DFT results

compound & space group & system & method & remark & result \\
\hline
Bi$_2$MnFeO$_6$ & #146 & - & revPBE & - & density of states within about 0.2 eV of the Fermi energy 0.485 states/eV per atom; spin polarisation near the Fermi level -70.68 %; largest on-site spin moment 3.588 Bohr magnetons \\
Cd3Ga2O5Cl2 & I4/mmm & - & PBE+D3(BJ) & - & ΔE$_f$ -1.24 eV per atom \\
KNaAl$_2$Te$_4$ & #97 & +3% uniaxial strain along [001], other dimensions held & PET-OMAD-S (machine-learned potential) & without LO-TO splitting & highest phonon wavenumber at q = 0 (without LO–TO splitting) 324 1/cm \\
Ga$_4$NP$_3$ & #115 & +6.75% shear strain between [100] and [001] & PBE & - & calculated minimum direct energy gap 0.405 eV \\